Simulation summary

Crystal & Space group & Case & Method & Result & experimental value \\
\hline
cubic boron arsenide & - & under biaxial strain of +1.6% in the (111) plane, other dimensions fixed & GW (G0W0 from PBE) & theoretical VBM–CBM gap 1.7 eV & unstrained BAs (zincblende, F-43m): band gap 1.82 eV \\
calcium cyanamide & R-3m & - & GGA-PBE & hole effective mass (harmonic mean over directions) 0.874 m_0 & - \\